| Crystal | Symmetry | System | Method | Remark | Result |
|---|---|---|---|---|---|
| O vacancy with extra NH, near the a-HfO₂/a-SiO₂ interface | - | 1.2 Å into the amorphous HfO2 from interface 1 | r²SCAN | one site in one model; a nearby site is lower; a lower state of another sort isn't counted; a lower structure may be missing; not checked against measurements | binding energy relative to an isolated NH radical (positive if bound) with the Fermi level at midgap of amorphous HfO₂ 5.47 eV |
| rutile TiO2 | P42/mnm | Cr on Ti's site, charge +2, atom: Ti with 6 O at 1.84 to 2.22 Å, 3.6 Å from the defect | PBEsol ΔSCF on r2SCAN geometries | such values missed their lab check, which had only other elements | Ti 2p core-level binding energy shift from the defect-free crystal -0.13 eV |
| pristine rhodium (111) substrate | - | Cl atom (in Cl2OW; bonded to W) of reacted WOCl4 (split into Cl2OW (on Rh) and 2 × Cl (on Rh)), coverage 1.01 per nm² | r2SCAN ΔSCF on r2SCAN+rVV10 geometries | its lab check passed, but had no case like this; other products may be lower | E_B(Cl 2p3/2) (E_F = 0, calibrated to one experimental line) 198.67 eV |
| pristine (111) facet of Ni | - | ordered monolayer of the phosphonic acid C12H27O3P (R-PO(OH)2 → RPO3H* + ½ H2, R = dodecyl), 3.21 molecules per nm², 1 per cell | rev-vdW-DF2 | this kind of calculation missed its lab check; such changes were mostly too negative | ΔWF upon coating -0.96 eV |
| amorphous indium zinc oxide with an atomic In:Zn ratio of 1:5 | - | O atom (bonded to 4 Zn; 2.49 Å from the defect) at an O vacancy holding two H (charge 0; as two H on metals; the missing O was bonded to 4 Zn; nearest metals Zn at 1.9 Å, Zn at 1.9 Å, Zn at 2.3 Å, Zn at 2.4 Å and Zn at 3.1 Å) | LAK on r2SCAN geometries | such values missed their lab check; a learned potential made the glass | ¹⁷O NMR quadrupolar coupling parameter C_Q 2.82 MHz |
| reaction CoCp2* → Co(Cp)* + (Cp)* on Co/Si-terminated CoSi(100) | - | - | RPBE//rev-vdW-DF2 | the path may rise further; only an estimate, as no saddle converged | activation barrier relative to the adsorbed reactant 1.55 eV; transition-state level on the energy profile, with the gas-phase reactant as zero 1.27 eV |
| B penetration into Mo(111) | - | 1.9 B atoms/nm², from its most stable site on the surface to that up to 2.15 Å deep | RPBE + harmonic transition-state theory on rescaled rev-vdW-DF2 geometries and vibrations | not checked against measurements; a whole plane shifted sideways, so it may depend on the slab's size | rate constant at 200 °C expressed as log₁₀(k/s⁻¹) -12.4; rate constant at 300 °C expressed as log₁₀(k/s⁻¹) -8.2; rate constant at 400 °C expressed as log₁₀(k/s⁻¹) -5.2 |
| cluster of 5 Mn atoms on Ta(110) | - | lowest heaped or upright form | r2SCAN+rVV10 | - | d_min(Mn-Mn) in the cluster 2.60 angstrom; shortest bond length to surface Ta 2.60 angstrom; cluster charge by Bader (QTAIM) partitioning -0.27 e; μ_spin(cluster), Hirshfeld 11.6 Bohr magnetons; binding energy of the cluster to the surface, relative to the free cluster in the same frozen geometry (positive if bound) 11.02 eV |
| amorphous indium zinc oxide with an atomic In:Zn ratio of 2:1 | - | Zn atom (bonded to 5 O at 2.00 to 2.24 Å), defect-free, quenched sample 4 | r²SCAN | such values missed their lab check; a learned potential made the glass | QCC C_Q for Zn-67 18.1 MHz; quadrupole asymmetry parameter η 0.53 |
| initially bare wurtzite ZnO(10-10), after adsorbing 11.9 H per nm² | - | removal of one surface atom as H2O(g), 1.34 nm² cell | r2SCAN+rVV10 | not checked against measurements; a rebuilt layer, which a real surface needn't reach; an upper bound | energy of removal at the most favourable site found, using surface ligands where any are needed 2.26 eV |
| (101) face of α-cristobalite (SiO₂) bearing 4.9 single silanols (≡Si–OH) per square nanometre | - | reaction O-SiMe2Cl* + NH3 → O-SiMe2(NH2)* + HCl (co-reactant's ligand exchange; following O-H* + SiMe2Cl2 → O-SiMe2Cl* + HCl; the grafted Si is bonded to one O of the surface), 1.63 nm² cell | transition-state theory on RPBE//r2SCAN+rVV10 | r2SCAN+rVV10 missed its lab check on barriers; a higher saddle may lie on the way | log10 of the reaction rate per free site (s⁻¹) from the gas phase at 1 Torr and 100 °C -10.1; log10 of the reaction rate per free site (s⁻¹) from the gas phase at 1 Torr and 200 °C -7.8; log10 of the reaction rate per free site (s⁻¹) from the gas phase at 1 Torr and 300 °C -6.2; log10 of the reaction rate per free site (s⁻¹) from the gas phase at 1 Torr and 400 °C -5.1; log10 surface reaction rate constant (s⁻¹, from the adsorbed state, 100 °C) -2.5; log10 surface reaction rate constant (s⁻¹, from the adsorbed state, 200 °C) 0.4 |
| interfacial Sn at coincident Cu(111)/W(110) | - | one solute atom per 1.11 nm², matched at 10:8 surface cells, rotated by 5.3°, W strained by -0.3% and -2.3% | r²SCAN | not checked against measurements; an idealized interface, with no sites tried inside the W; the conductor would break within itself first | E(solute on W fracture surface) − E(substitutional solute in bulk Cu) -1.63 eV |